Calculations on a surface O atom (bonded to 2 H and Zn; donating 2 H bonds to O; 0.6 Å above the adsorbate-free surface's top heavy atom) beside reacted SiH2Cl2 (split into ClH2Si (on O) and Cl (on Zn)) on hydroxylated wurtzite ZnO(0001) (5.6 bridging OH/nm²) (coverage 0.92 per nm²) with r2SCAN+rVV10 (remark: the slab has an unscreened polarization field; other products may be lower) yield a shortest bond length O-H of 0.99 Å, a longest bond length O-H of 1.00 Å, a bond length O-Zn of 2.03 Å and a shortest hydrogen-bond length from H to its acceptor (donated to O) of 1.67 Å.